Computed values

r2SCAN+rVV10 gives Ag12Zn12In11RuSe36 (Cm) an enthalpy of formation of -0.55 eV/atom. r2SCAN meta-GGA gives TiPt₂Cu(114) (I4/mmm) a vacuum work function of 4.47 eV. r2SCAN+rVV10 predicts that ScGa₇Se₂₀(010) (Cm) (remark: perhaps lowered by a distortion) has a γ_surf of 0.61 J/m^2. r2SCANh gives Mg₁₅CrS₁₆ (I4/mmm) (remark: the magnetic order is undecided) a net magnetization of 0.12 Bohr magnetons per atom. r2SCAN+rVV10 gives K₂ZnSe₂ (Ibam) a volume of 28.7 Å³ per atom. r2SCAN meta-GGA predicts that TiBe₄ (I4/mmm) has a shear elastic modulus of 100 GPa and a Young's modulus (Y) of 237 GPa. r2SCAN+rVV10 gives half-Heusler ScAuSn (F-43m) a net magnetization of 0.00 Bohr magnetons per atom. r2SCAN meta-GGA predicts that TaPd₆Zn (P4/mmm) has an enthalpy of formation of -0.48 eV/atom. r2SCAN meta-GGA predicts that the (121) surface of vysotskite (PdS) (P42/m) has a γ_surf of 0.88 J/m^2. r2SCAN meta-GGA gives Hf3AlGe5 (Amm2) an incompressibility of 121 GPa. r2SCAN meta-GGA gives Y₃Ni₆Pb₅ (Immm) (remark: the magnetic order is undecided) a net magnetization of 0.00 Bohr magnetons per atom. r2SCAN meta-GGA predicts that Zr₅O₂N₄ (C2/m) (non-spin-polarized) has a volume of 12.7 Å³ per atom. r2SCAN meta-GGA gives the (0001) surface of Ta4W2Mo3 (P-3m1) a γ_surf of 3.20 J/m^2. r2SCAN meta-GGA gives Ru5ZnSi4 (R-3m) a volume of 12.5 Å³ per atom. an optimally tuned hybrid (PBE-based) gives Zn2GeO4 (R-3) a tuned percentage of short-range HF exchange of 29.4 % and a spread Ω of the Wannier function used in the optimal tuning of 0.86 Å². r2SCAN meta-GGA predicts that Sc₂Ir₂O₇ (Fd-3m) has a volume of 10.9 Å³ per atom. DD-RSH-CAM gives fergusonite-type neodymium tantalate (remark: 4f levels left out) a calculated band gap Eg of 6.93 eV. r2SCAN meta-GGA predicts that In₃GaO₆ (Ia-3) has a hole polaron level above the VBM of 1.05 eV and a STH binding energy of 0.35 eV. r2SCAN meta-GGA predicts that a neutral vacancy on the oxygen sublattice in cadmium manganite (I4₁/amd) (O-rich conditions) has a formation enthalpy of 3.78 eV. HSE06 hybrid DFT predicts that Bi2Al4O9 (Pbam) has a calculated min. direct gap of 4.10 eV. HSE06 hybrid DFT predicts that In₂V₂O₇ (Fd-3m) has a volume of 10.7 Å³ per atom. r2SCAN meta-GGA gives TiCu₃ (Pmmn) a volume of 12.6 Å³ per atom. r2SCAN meta-GGA predicts that KZnInSe₃(011) (Cmcm) has a γ_surf of 0.30 J/m^2. r2SCAN meta-GGA gives CoIn₃ (P4₂/mnm) an electrical resistivity at 300 K of 43.1 μΩ cm.